Calculated properties

| Formula | Symmetry | Case | Theory | Remark | Atomic volume [Å^3/atom] |
|---|---|---|---|---|---|
| tetragonal BaLaCoSe₄ (barium lanthanum cobalt selenide) | I4mm | - | r2SCAN meta-GGA | - | 26 |
| Ta2Nb3N5 | P-6m2 | - | PET-OMat-S (machine-learned potential) | - | 11 |
| monoclinic Hg₃Ga₃SbAs₂Te₃ | Cm | - | DFT (PBEsol) | doubtful: it relaxed to a cell whose proportions differ from the given one's by over 8% | 29 |
| V2Rh3 | Immm | at 12 GPa | HSE06 hybrid DFT | - | 13 |
| tetragonal LaAu₂GeSi | I4mm | - | SevenNet-l3i5 (machine-learned potential) | - | 21 |
| hexagonal Ca₃BAsO₃ | P6₃/mmc | - | MACE-MPA-0+D3(BJ) (machine-learned potential) | - | 16 |
| C6N4 | P21/c | - | HSE06+D3(BJ) | - | 16 |
| monoclinic Li₂ZnIn₂Se₄S | Cm | - | PET-OMat-S+D3(BJ) (machine-learned potential) | - | 24 |
| Ba3SnO4 | I4/mmm | - | r2SCAN+rVV10 | - | 19 |
| RuPdSi2 | Fm-3m | - | MACE-MPA-0 (machine-learned potential) | - | 13 |
| tetragonal Zn₈SeTe₇ | P4̄m2 | - | Stillinger-Weber (force field) | - | 28 |
| CsCl-type YAl | - | - | PET-OMat-S (machine-learned potential) | - | 23 |
| tetragonal Ca-Cu-Zn compound CaCu₂Zn₂ | I4/mmm | - | AM05 | - | 17 |
| GaInAsBi | P3m1 | - | r2SCAN meta-GGA | - | 30 |
| tetragonal Cd₂SnGeP₄ | I4̄ | - | PET-MAD-S 1.6 (machine-learned potential) | - | 24 |
| tetragonal Pd-In compound PdIn₂ | I4/mcm | - | r2SCAN meta-GGA | - | 20 |